First-principles data

Au₂ScY₂ [P4/mbm] by TASK => density of states within about 0.4 eV of the Fermi level 1.051 states/eV per atom
Hf₂ScCaN₄ [Imma], neutral hafnium monovacancy (site 2 of 2), 32-atom cell by r2SCAN+SOC => density of states within about 0.4 eV of the Fermi level 0.095 states/eV per atom
Ru₂BiScO₆ [R3] by r2SCAN+SOC (remark: doubtful: the average over energy may be far from the value at the Fermi level itself, and can even change the other way) => density of states within about 0.4 eV of the Fermi level 0.631 states/eV per atom
La₈GeSe₇ [I4/mmm], neutral germanium on the selenium site (site 1 of 3), 32-atom cell by HISS => density of states within about 0.4 eV of the Fermi level 0.376 states/eV per atom
MoPd5 [Cmmm], neutral Mo vacancy, 36-atom cell by r2SCAN meta-GGA => density of states within about 0.4 eV of the Fermi level 0.919 states/eV per atom
Heusler AlPd₂Ti [Fm3̄m] by DFT (PBEsol) => density of states within about 0.4 eV of the Fermi level 0.759 states/eV per atom
Nb2Mn3Ge [R-3m], neutral Mn vacancy, 24-atom cell by r2SCAN meta-GGA => density of states within about 0.4 eV of the Fermi level 0.885 states/eV per atom, spin polarisation near the Fermi level 2.39 %, largest spin moment on one atom 2.735 μB
Al₉Y₂Sr [R3̄m], neutral strontium monovacancy, 48-atom cell by r2SCAN+SOC => density of states within about 0.4 eV of the Fermi level 0.412 states/eV per atom
AgBa₂B₂O₆ [C2/m], carbon dopant on a boron site, 1 in 6 by HISS (remark: doubtful: the average over energy may be far from the value at the Fermi level itself, and can even change the other way) => density of states within about 0.4 eV of the Fermi level 0.090 states/eV per atom
Fe₂SrP₄ [I4/mmm], arsenic dopant on a phosphorus site, 1 in 16 by HSE06 hybrid DFT => density of states within about 0.4 eV of the Fermi level 0.381 states/eV per atom
NbTaCAs [P6̄m2], bismuth dopant on an arsenic site (next to 6 Nb), 1 in 8 by HSE12s => density of states within about 0.4 eV of the Fermi level 0.294 states/eV per atom
Ti3Nb3Si4 [Amm2] by DFT (PBEsol) => density of states within about 0.4 eV of the Fermi level 0.420 states/eV per atom
RuTa₂Si₂ [C2/m], niobium dopant on a tantalum site (10-fold site), 1 in 12 by DFT (PBEsol) => density of states within about 0.4 eV of the Fermi level 0.470 states/eV per atom
GaIn₃PSb₃ [R3m] by HSE06 hybrid DFT => density of states within about 0.4 eV of the Fermi level 0.036 states/eV per atom
Ta6GeSe11 [P31m], middle pair by DFT-LDA => density of states within about 0.4 eV of the Fermi level 0.697 states/eV per atom
Hf2Ti3Rh [R-3m], neutral Hf-on-Rh antisite, 24-atom cell by r2SCAN meta-GGA => density of states within about 0.4 eV of the Fermi level 1.149 states/eV per atom
BaPd4SnP2 [P4/mmm] by r2SCAN meta-GGA => density of states within about 0.4 eV of the Fermi level 0.539 states/eV per atom
PdPt₄Fe₅ [P2/m], chromium dopant on an iron site (next to 4 Fe, 2 Pd and 6 Pt), 1 in 20 by r2SCAN meta-GGA => density of states within about 0.4 eV of the Fermi level 0.616 states/eV per atom, spin polarisation near the Fermi level -45.27 %, net spin moment of the cell 71.82 μB, largest spin moment on one atom 3.403 μB
Pt3In [C2/m], neutral Pt vacancy (site 1 of 3), 32-atom cell by HISS => density of states within about 0.4 eV of the Fermi level 0.377 states/eV per atom
Zn₃Ni₂Ca [P6/mmm], tin dopant on a zinc site (site 1 of 2), 11.1% Sn by WC => density of states within about 0.4 eV of the Fermi level 0.514 states/eV per atom
Cu₅Pt₃ [Cmmm] by HSE06 hybrid DFT => density of states within about 0.4 eV of the Fermi level 0.361 states/eV per atom
Pt₂IrRuLa₈ [P2/m], neutral ruthenium on the platinum site, 24-atom cell by DFT (PBEsol) => density of states within about 0.4 eV of the Fermi level 0.946 states/eV per atom
Co₃FeSi₄ [R3], arsenic dopant on a silicon site (next to 6 Co, 1 Fe and 6 Si), 1 in 16 by r2SCAN meta-GGA => density of states within about 0.4 eV of the Fermi level 0.395 states/eV per atom, spin polarisation near the Fermi level -27.92 %, net spin moment of the cell 4.163 μB, largest spin moment on one atom 1.021 μB
Ca2PtRhSi2 [P21/m] by TM => density of states within about 0.4 eV of the Fermi level 0.553 states/eV per atom